compound; space group; system; theory; remark; formation energy [eV/atom]
monoclinic Sr2MgB2S6; C2/m; -; r2SCAN+SOC; doubtful: it includes the strain energy of another functional's geometry; -1.42
trigonal Pt3Se4Te2; P3m1; freestanding sheet, 1 monolayer; PBE+rVV10L; doubtful: it includes the strain energy of another functional's geometry; -0.32
hexagonal Pd3Hg; P6_3/mmc; -; DFT-LDA; -; -0.16
trigonal HfTaZr2Fe8; P3m1; -; r2SCAN meta-GGA; doubtful: it includes the strain energy of another functional's geometry; -0.12